Calculated properties

We ran GFN1-xTB (tight binding) on WMo2S4Se2 in Cm (+0.75% uniaxial strain along [010]) and found that its hole effective mass (harmonic mean over directions) is 1.226 m0. We ran LAK on NiPd2CoGe4 in Pm, #6 ([001] axis strained uniaxially by -0.75%) and found that its average DOS within approximately ±0.2 eV of the Fermi level is 0.278 states/eV per atom. We ran PBE+D3(BJ) on β-lithium aluminide ([001] axis strained uniaxially by +3%) and found that its cell volume per atom is 15.4 Å^3/atom. When an atomically thin sheet of MoIrSe4 is calculated with DFT-LDA, the largest local spin magnetic moment μ_spin is 0.678 μB. When Cu2HfSc in P4/mmm, #123 ([100] axis strained uniaxially by +1%) is calculated with DFT (PBEsol), the lattice constant c is 6.448 angstrom, the crystallographic density Dx is 8.816 g/cm3, the mean nearest-neighbour distance is 2.761 angstrom, the shortest center-to-vertex distance in the Cu coordination polyhedron is 2.743 angstrom, the longest center-to-vertex distance in the Cu coordination polyhedron is 3.348 angstrom and the average lateral strain is -0.436 %. When Sn4SSeTe6 in P3m1, #156 is calculated with rev-vdW-DF2, the ΔHf is -0.07 eV atom⁻¹. When Pb2Ni4O9F2 in C2/m, #12 is calculated with PBE+U, the unit-cell parameter a is 14.43 angstrom, the b lattice parameter is 3.836 angstrom, the lattice constant c is 10.18 angstrom and the β (conventional cell) is 134.4 degrees. We ran SevenNet-l3i5 (machine-learned potential) on InAlSb2 in Pmn21 (+1.5% biaxial strain in the (100) plane) and found that its min. optical phonon freq. at Γ (imag. as negative) is 31.26 cm-1. We ran optB86b-vdW on Nb2AlKO6 in P4/mmm, #123 (constrained to the KScNb2O6 lattice) and found that its calculated energy band gap is 0.00 eV. When V3Ca2NaO10 in P4/mmm, #123 is calculated with DFT (PBE), the calculated min. direct gap is 0.709 eV. When Ni2CuO3 in I4/mmm, #139 is calculated with DFT (PBEsol), the average DOS within approximately ±0.2 eV of the Fermi level is 0.625 states/eV per atom, the spin polarisation near the Fermi level is 19.16 % and the largest local spin magnetic moment μ_spin is 1.302 μB. When an atomically thin sheet of tin(IV) selenide (uniaxial strain of +2.4% in the sheet plane, transverse to the shortest primitive vector, no Poisson relaxation) is calculated with PET-OMat-S (machine-learned potential) (remark: without LO-TO splitting), the top zone-centre optical mode is 245 cm-1.